First-principles data

Q: What does DD-r2SCANH with spin-orbit coupling give for Al3SbSe4 (space group P21/m, #11)?
A: The calculated band gap is 1.91 eV.

Q: What does r2SCAN+U give for BaSrCrF6 (space group Pmmm)?
A: The largest atomic moment is 2.89 μB, the magnetisation is 0.00 T and the lead of parallel spins over the best other order is -34 meV per magnetic atom.

Task: estimate the HSEsol result for Na2ZnSiS4 (space group Pna21).
Answer: volume 21.2 Å³/atom

Q: What does r2SCAN+rVV10 give for PbCu2S2 (space group P-3m1)?
A: The density is 7.18 g/cm³, the energy above competing phases is 53 meV/atom and the cohesive energy is 3.85 eV/atom.

Q: What does HSE give for NaTlPb2F6 (space group P3m1)?
A: The calculated band gap is 4.63 eV.

Q: What does r²SCAN give for Nb3As (space group Pm-3n, #223) (non-spin-polarized)?
A: The formation energy is -0.43 eV/atom.

Q: What does GGA-PBE give for filled beta-cristobalite-type TaCsN2?
A: The density is 6.34 g/cm³ and the cohesive energy is 5.76 eV/atom.

Task: estimate the r²SCAN result for Zn2VMoO6 (space group R3).
Answer: formation energy -2.00 eV/atom